Calculated properties

We ran r²SCAN on Hf substituting for Zr in ZrNi3Si2 (P6/mmm) (1 in 6) and found that its average DOS within approximately ±0.4 eV of the Fermi level is 0.503 states/eV per atom, its spin polarization around the Fermi energy is -7.51 %, its total spin magnetic moment of the cell is 10.24 μ_B and its max. atomic spin moment ms is 0.421 μ_B. When ScZrSnC (P-3m1) is calculated with HSE06, the average DOS within approximately ±0.4 eV of the Fermi level is 0.333 states/eV per atom. We ran r2SCAN+rVV10 on a neutral Co antisite on the Fe site in FeCo₂Pt (P4/mmm, tetragonal) (32-atom cell) and found that its average DOS within approximately ±0.4 eV of the Fermi level is 0.709 states/eV per atom, its spin polarization around the Fermi energy is -66.20 %, its total spin magnetic moment of the cell is 56.59 μ_B and its max. atomic spin moment ms is 3.172 μ_B. When Hf substituting for Zr (site 1 of 2) in Zr2NbMo3N6 (P312) (1 in 6) is calculated with PBEsol, the average DOS within approximately ±0.4 eV of the Fermi level is 0.375 states/eV per atom.